Calculated properties

Within r2SCAN, CaTlSbBr5Cl (P1) is found to have a hole conductivity effective mass (directional harmonic mean) of 1.445 mₑ, an ω_max(Γ) of the simulation cell of 225.9 cm^-1 and an alloy formation enthalpy from the P312 parent compounds CaTlSbCl₆ and CaTlSbBr₆ of -0.098 meV/atom.
Within LAK, Br6 Cs1 Ir1 K1 Rb1 (F4̄3m, No. 216) is found to have a hole conductivity effective mass (directional harmonic mean) of 2.638 mₑ.
As2 Au3 H3 La3 Sb1 (R3, No. 146) was studied in PBEsol (remark: doubtful: the gap is so narrow that the bands may be inverted), where its hole conductivity effective mass (directional harmonic mean) equals 0.154 mₑ.
Within rev-vdW-DF2, Ga1 In1 Li2 Se4 (I4̄, No. 82) is found to have a hole conductivity effective mass (directional harmonic mean) of 0.472 mₑ.
Within TM, Ag2H6N2IBr (Pm) is found to have a hole conductivity effective mass (directional harmonic mean) of 1.813 mₑ and an alloy formation enthalpy from the P21/m parent compounds AgH₃NBr and AgH₃NI of 4.051 meV/atom.
Bi1 Br1 Mg1 Se2 (C2/m, No. 12) was studied in PBEsol (remark: doubtful), where its hole conductivity effective mass (directional harmonic mean) equals 0.941 mₑ.
Within PBEsol, SbAsP6 (R3) is found to have a hole conductivity effective mass (directional harmonic mean) of 0.382 mₑ, a polycrystalline shear modulus in the Voigt-Reuss-Hill approximation of 17.13 GPa, an E_VRH of 44.92 GPa, a C11 of 72.43 GPa, a C12 of 37.06 GPa and a C13 of 29.56 GPa.
Li2 Mg1 Pb1 S1 Se3 (P1, No. 1) was studied in PBEsol, where its hole conductivity effective mass (directional harmonic mean) equals 0.504 mₑ, its polycrystalline shear modulus in the Voigt-Reuss-Hill approximation equals 11.55 GPa, its E_VRH equals 30.91 GPa, its Poisson's ratio νH in the Hill approximation equals 0.338 and its aggregate compressional wave velocity VP equals 3.331 km/s.
Within r2SCAN, Be1 Cl5 Cs1 Mg1 (P1, No. 1) (remark: doubtful) is found to have a hole conductivity effective mass (directional harmonic mean) of 4.672 mₑ.
Br1 Ca1 S2 Sb1 (C2/m, No. 12) was studied in rev-vdW-DF2, where its hole conductivity effective mass (directional harmonic mean) equals 3.210 mₑ, its polycrystalline shear modulus in the Voigt-Reuss-Hill approximation equals 18.89 GPa, its E_VRH equals 47.53 GPa, its Poisson's ratio νH in the Hill approximation equals 0.258 and its aggregate compressional wave velocity VP equals 3.890 km/s.
HfSeH2 (R3m) was studied in HSE06 (remark: doubtful), where its hole conductivity effective mass (directional harmonic mean) equals 0.640 mₑ.
Within r2SCAN+rVV10, I5 In4 Rb1 (I4/m, No. 87) is found to have a hole conductivity effective mass (directional harmonic mean) of 0.471 mₑ.
Within r2SCAN, Se1 Te2 Zn3 (Pmm2, No. 25) is found to have a hole conductivity effective mass (directional harmonic mean) of 0.273 mₑ.
Ba1 Br3 Cs1 (R3̄c, No. 167) was studied in TASK (remark: doubtful), where its hole conductivity effective mass (directional harmonic mean) equals 2.145 mₑ.
S3 Se1 Sn6 Te2 (Cm, No. 8) was studied in HSE06, where its hole conductivity effective mass (directional harmonic mean) equals 0.106 mₑ.
Within HSE06+D3(BJ), Bi1 P1 Sb2 Se4 Te2 (Cm, No. 8) (remark: doubtful) is found to have a hole conductivity effective mass (directional harmonic mean) of 0.346 mₑ.
Within GAM, Ba1 Ra1 Se2 (Pmmn, No. 59) (2 + 2 superlattice) is found to have a hole conductivity effective mass (directional harmonic mean) of 0.523 mₑ.
Within PBEsol, Ba3La4O9 (R-3) (remark: doubtful) is found to have a hole conductivity effective mass (directional harmonic mean) of 1.838 mₑ.
Within PBEsol, Ca1 Cd1 K2 Sb2 (P4̄m2, No. 115) (remark: doubtful) is found to have a hole conductivity effective mass (directional harmonic mean) of 0.308 mₑ.
Within MGGAC, Au1 Cl1 I2 Rb4 (P2/m, No. 10) (remark: doubtful) is found to have a hole conductivity effective mass (directional harmonic mean) of 2.301 mₑ.
Be1 S5 Zn4 (I4̄m2, No. 119) was studied in r2SCAN+D3(BJ), where its hole conductivity effective mass (directional harmonic mean) equals 0.447 mₑ.
Within PBEsol, Cu1 Ga3 P2 Te2 (P4̄m2, No. 115) (remark: doubtful: the gap is so narrow that the bands may be inverted) is found to have a hole conductivity effective mass (directional harmonic mean) of 0.134 mₑ.
Within SCAN, Ba2AuInO4 (P4/mmm) (remark: doubtful) is found to have a hole conductivity effective mass (directional harmonic mean) of 0.635 mₑ.
Within SOGGA11, Al4 In3 P7 (R3m, No. 160) is found to have a hole conductivity effective mass (directional harmonic mean) of 0.272 mₑ.
Within PBEsol, Ge2 Mg1 O8 Zn3 (Cm, No. 8) is found to have a hole conductivity effective mass (directional harmonic mean) of 1.357 mₑ and an ω_max(Γ) of the simulation cell of 682.5 cm^-1.
Within PBEsol, Be1 Sb4 Si2 Zn1 (I4̄, No. 82) is found to have a hole conductivity effective mass (directional harmonic mean) of 0.144 mₑ, a polycrystalline shear modulus in the Voigt-Reuss-Hill approximation of 36.43 GPa, an E_VRH of 90.75 GPa, a C11 of 93.81 GPa and a C12 of 42.38 GPa.
Au1 P3 Si2 Sr1 (P2₁/m, No. 11) was studied in optB88-vdW, where its hole conductivity effective mass (directional harmonic mean) equals 0.399 mₑ.
NaAgTe (Cmme) was studied in PBEsol, where its hole conductivity effective mass (directional harmonic mean) equals 0.796 mₑ, its polycrystalline shear modulus in the Voigt-Reuss-Hill approximation equals 7.02 GPa, its E_VRH equals 18.63 GPa, its Poisson's ratio νH in the Hill approximation equals 0.327 and its aggregate compressional wave velocity VP equals 2.406 km/s.
Ca2LaNbO6 (C2/m) was studied in PBEsol, where its hole conductivity effective mass (directional harmonic mean) equals 2.147 mₑ, its polycrystalline shear modulus in the Voigt-Reuss-Hill approximation equals 50.62 GPa, its E_VRH equals 135.1 GPa, its Poisson's ratio νH in the Hill approximation equals 0.335 and its aggregate compressional wave velocity VP equals 6.500 km/s.
Al1 Ga1 Li2 Se4 (I4̄2m, No. 121) was studied in rMS-RPBEl (remark: doubtful), where its hole conductivity effective mass (directional harmonic mean) equals 1.171 mₑ.
K2Au2Se3S (Amm2) was studied in r2SCAN, where its hole conductivity effective mass (directional harmonic mean) equals 1.697 mₑ.
Ca4 Po3 Te1 (Pm3̄m, No. 221) was studied in r2SCAN, where its hole conductivity effective mass (directional harmonic mean) equals 0.283 mₑ, its ω_max(Γ) of the simulation cell equals 157.8 cm^-1 and its alloy formation enthalpy from the Fm3̄m parent compounds CaPo and CaTe equals 4.108 meV/atom.